Q: What does GGA-PBE give for SrRe4Si2 (Cmmm) (spin-unpolarized)?
A: The modulus of rigidity (G) is 90 GPa and the modulus of elasticity is 219 GPa.

Task: estimate the r2SCAN+rVV10 result for Tl2Pt3SeS3 (P-1).
Answer: modulus of rigidity (G) 19 GPa and modulus of elasticity 52 GPa

Q: What does r²SCAN give for TiVP (P-62m)?
A: The modulus of rigidity (G) is 120 GPa and the modulus of elasticity is 295 GPa.

Q: What does r²SCAN give for K2MgSnO4 (I-4)?
A: The modulus of rigidity (G) is 21 GPa and the modulus of elasticity is 55 GPa.

Q: What does r2SCAN+rVV10 give for K5CuO2S (P4/mmm)?
A: The modulus of rigidity (G) is 13 GPa and the modulus of elasticity is 34 GPa.

Task: estimate the r2SCAN+rVV10 result for CaHfO2(OH)2 (P21212).
Answer: modulus of rigidity (G) 62 GPa and modulus of elasticity 158 GPa

Task: estimate the r²SCAN result for Al5MoN4 (P3m1).
Answer: modulus of rigidity (G) 79 GPa and modulus of elasticity 208 GPa

Q: What does r²SCAN give for Rb3Hg4F12 (Im-3m)?
A: The modulus of rigidity (G) is 18 GPa and the modulus of elasticity is 48 GPa.

Q: What does r2SCAN+rVV10 give for LiBO2 (P21/c) (spin-unpolarized)?
A: The modulus of rigidity (G) is 42.5 GPa and the modulus of elasticity is 106 GPa.

Task: estimate the r²SCAN result for WOsB3 (P63mc).
Answer: modulus of rigidity (G) 241.8 GPa and modulus of elasticity 584 GPa

Q: What does r2SCAN+rVV10 give for CsLiWO4 (F-43m)?
A: The modulus of rigidity (G) is 14.5 GPa and the modulus of elasticity is 38.7 GPa.

Q: What does r2SCAN+rVV10 give for CsK2Au3As2 (R-3m)?
A: The modulus of rigidity (G) is 13.7 GPa and the modulus of elasticity is 35.3 GPa.

Task: estimate the GGA-PBE result for alpha-WC.
Answer: modulus of rigidity (G) 281 GPa and modulus of elasticity 679 GPa
Experimentally, it has a shear modulus of 270 GPa (ceramic, typical value) and a Young's modulus of 717 GPa.

Task: estimate the r²SCAN result for CrGe (Pnma).
Answer: modulus of rigidity (G) 70.3 GPa and modulus of elasticity 161 GPa

Q: What does GGA-PBE give for PtAuZn2 (P4/mmm)?
A: The modulus of rigidity (G) is 31.4 GPa and the modulus of elasticity is 88 GPa.

Q: What does r2SCAN+U give for orthorhombic perovskite CaCoO3 (Pnma)?
A: The modulus of rigidity (G) is 63 GPa and the modulus of elasticity is 161 GPa.

Q: What does r²SCAN give for InAl3O3N2 (P63mc)?
A: The modulus of rigidity (G) is 108 GPa and the modulus of elasticity is 274 GPa.

Task: estimate the GGA-PBE result for ReO2 (P42/mnm).
Answer: modulus of rigidity (G) 131 GPa and modulus of elasticity 343 GPa

Q: What does r²SCAN give for Li2Ni3Si (P63/mmc)?
A: The modulus of rigidity (G) is 55 GPa and the modulus of elasticity is 142 GPa.

Q: What does GGA-PBE give for WMnB (P-62m)?
A: The modulus of rigidity (G) is 181 GPa and the modulus of elasticity is 455 GPa.

Task: estimate the r²SCAN result for Li2TiSiO5 (P4/nmm).
Answer: modulus of rigidity (G) 69 GPa and modulus of elasticity 171 GPa

Task: estimate the r²SCAN result for ThS (Fm-3m).
Answer: modulus of rigidity (G) 41 GPa and modulus of elasticity 110 GPa

Task: estimate the r²SCAN result for VRuIrZn (P4/nmm).
Answer: modulus of rigidity (G) 123 GPa and modulus of elasticity 318 GPa

Task: estimate the r²SCAN result for TiNi2Cu (I4/mmm).
Answer: modulus of rigidity (G) 87 GPa and modulus of elasticity 228 GPa

Q: What does r²SCAN give for Cs2CdGeTe4 (I-42m)?
A: The modulus of rigidity (G) is 8 GPa and the modulus of elasticity is 21 GPa.

Task: estimate the GGA-PBE result for PrRu3Si2 (P6/mmm).
Answer: modulus of rigidity (G) 67.2 GPa and modulus of elasticity 179 GPa

Task: estimate the r²SCAN result for KScW2O8 (P-3m1).
Answer: modulus of rigidity (G) 20.7 GPa and modulus of elasticity 53 GPa

Q: What does r²SCAN give for KLiMgTe2 (I-4m2)?
A: The modulus of rigidity (G) is 7 GPa and the modulus of elasticity is 20 GPa.

Task: estimate the r2SCAN+rVV10 result for RbBeP (C2/m).
Answer: modulus of rigidity (G) 17 GPa and modulus of elasticity 42 GPa

Task: estimate the r2SCAN+rVV10 result for RbMn3O6 (Cmcm).
Answer: modulus of rigidity (G) 29 GPa and modulus of elasticity 77 GPa

Q: What does GGA-PBEsol give for Ta2ReTc (Fm-3m)?
A: The modulus of rigidity (G) is 145 GPa and the modulus of elasticity is 372 GPa.

Task: estimate the r²SCAN result for BiMg2AlO6 (R3).
Answer: modulus of rigidity (G) 92.5 GPa and modulus of elasticity 233 GPa